Calculated properties

compound	space group	functional	lowest zone-centre optic mode frequency (negative when imaginary) [cm⁻¹]
triclinic AlInBeTeSe3	P1, No. 1	GGA-PBEsol	65.51
rhombohedral GaAl4CuO8	R3m, No. 160	GGA-PBEsol	119.1